DFT results

r2SCAN gives a freestanding sheet of V$_2$Sn$_3$Se$_{10}$ [C2/m, #12] (1 layer thick) a calculated energy band gap of 0.00 eV.

WC gives Y-site Sr in M-YTaO$_4$ [C2/c, #15] (on 1 of 4 sublattice sites) a cell spin magnetic moment of 0.906 μB and a largest atomic spin magnetic moment of 0.114 μB.